Sn2CGe [P3m1], Bi substituting for Ge, 1 in 9 | GGA-PBE | substitution energy: 1.1 eV
marcasite-type RuSb2, Ag_Ru, 1 of 8 replaced | GGA-PBE | substitution energy: 1.3 eV
AlN, Mg_Al, 1 of 18 replaced | LDA (remark: doubtful: it includes the strain energy of another functional's geometry) | substitution energy: 3.9 eV
Ge7Si5 [P3m1], B substituting for Si (site 2 of 5), 1 in 15 | GGA-PBE | substitution energy: 0.9 eV
HgSe [R3m], As_Se, -1.2% biaxial strain in the (111) plane, 1/16 doping | LDA | substitution energy: 1.0 eV
TiMoSSe3 [P3m1], P_Se (site 1 of 3), 1 of 12 replaced | PBE+D3(BJ) | substitution energy: 1.7 eV
Nb2WMoSe8 [Pmm2], Cl_Se (site 2 of 4), 1 of 16 replaced | MS2 (remark: doubtful: it includes the strain energy of another functional's geometry) | substitution energy: -1.0 eV
Ga3Al4P7 [R3m], Pb substituting for Ga (site 3 of 3), 1 in 9 | SevenNet-l3i5 (machine-learned potential) | substitution energy: 1.5 eV
Sc2InAlN4 [P2/m], Ti_Sc (site 1 of 2), biaxially strained by -0.5% in the ordered crystal's own (001) plane, 1 out of 8 | MACE-MPA-0 (machine-learned potential) | substitution energy: 0.4 eV
PdPtS2 [Pmm2], Sb_Pt (site 2 of 2), 1 of 8 replaced | GGA-PBE (remark: doubtful: it includes the strain energy of another functional's geometry) | substitution energy: 0.5 eV
AgAl [R-3m], Cu_Ag, 1 of 16 replaced | PET-OMat-S (machine-learned potential) | substitution energy: 0.0 eV
LaBiFe2O6 [R3], Cd_Fe (site 1 of 2), 1 of 6 replaced | GGA-PBE | substitution energy: 1.7 eV
Ta3Al5 [P4/mmm], Ge_Al (next to 6 Al and 6 Ta), 1 of 20 replaced | LDA (remark: doubtful: it includes the strain energy of another functional's geometry) | substitution energy: 0.6 eV
beta-tin Si, Sb_Si, 1 of 48 replaced | PET-OMAD-S (machine-learned potential) | substitution energy: 0.8 eV
ordered Al0.4Ga0.6As [Cm], Ge_Al (site 2 of 2), 1 of 6 replaced | SevenNet-0+D3(BJ) (machine-learned potential) | substitution energy: 1.0 eV
BaCaTi2O6 [Amm2], Pb substituting for Ba, 1 in 4 | r2SCAN+rVV10 | substitution energy: 4.4 eV
GeSi7 [Pm], As substituting for Si (site 1 of 7), 1 in 28 | GGA-PBEsol | substitution energy: 0.4 eV
TaNbC2 [P-6m2], V substituting for Ta (site 1 of 2), 1 in 9 | r²SCAN | substitution energy: 0.4 eV
BiSbSe2Te [R3m], Br substituting for Te, 1 in 7 | r2SCAN+D4 (remark: doubtful: it includes the strain energy of another functional's geometry) | substitution energy: 0.0 eV
AcH2 [Fm-3m], N_H, 1 of 32 replaced | AM05 (remark: doubtful: it includes the strain energy of another functional's geometry) | substitution energy: -0.8 eV
ordered WS1.75Se0.25 [P3m1], Nb_W (site 1 of 4), 1 of 16 replaced | PET-OMat-S+D3(BJ) (machine-learned potential) | substitution energy: -0.8 eV
SnGe4SeTe4 [Cm], Bi_Te (site 1 of 4), 1 of 12 replaced | AM05 (remark: doubtful: it includes the strain energy of another functional's geometry) | substitution energy: 1.0 eV
Ba3SrH6N2Se12 [P-6], P_Se (2-fold site), 1 of 12 replaced | revPBE+D3(BJ) (remark: doubtful: it includes the strain energy of another functional's geometry) | substitution energy: 0.7 eV
HfNbN2 [P-3m1], Bi_Nb, 1 of 8 replaced | SCAN (remark: doubtful: it includes the strain energy of another functional's geometry) | substitution energy: 6.4 eV